SiOCH, modeled as methylated amorphous SiO2 with 2.8 Si-CH3 and 1.4 OH per nm², reaction Ru(tmm)(CO)3 → Ru(tmm)(CO)2* + CO (Ru(tmm)(CO)3 = tricarbonyl(trimethylenemethane)ruthenium) at a full inhibitor layer of (dimethylamino)trimethylsilane (bound by SiMe3(NMe2) + H* → SiC3H9* + C2H7N; 0.7 per nm²), 1.45 nm² surface unit cell, gas-phase pressure of 10 Pa; transition-state theory on ωB97M-V//r2SCAN+rVV10 (remark: not checked against measurements; one patch of a glass that a learned potential made; the slab may have a lower form; with estimated vibrations); log10 of the net rate per site in s⁻¹ at 150 °C, ignoring competing reactions: -13.9; log10 of the net rate per site in s⁻¹ at 250 °C, ignoring competing reactions: -11.3; log10 of the net rate per site in s⁻¹ at 350 °C, ignoring competing reactions: -9.6
a-Si3N4 with an areal density of 4.3 per nm² for NH2 and 4.3 per nm² for NH, reaction Ru(chd)(CO)3 → Ru(chd)(CO)2* + CO (Ru(chd)(CO)3 = tricarbonyl(1,3-cyclohexadiene)ruthenium), 1.16 nm² surface unit cell, gas-phase pressure of 10 Pa; transition-state theory on optB88-vdW//r2SCAN+rVV10 (remark: r2SCAN+rVV10 missed its lab check on sticking probabilities; its edge-sharing tetrahedra may be unusually reactive; one patch of a glass that a learned potential made; the slab has a lower form); log10 of the net rate per site in s⁻¹ at 150 °C, ignoring competing reactions: -9.0; log10 of the net rate per site in s⁻¹ at 250 °C, ignoring competing reactions: -7.4; log10 of the net rate per site in s⁻¹ at 350 °C, ignoring competing reactions: -6.3; log10 of the net rate per site in s⁻¹ at 450 °C, ignoring competing reactions: -5.5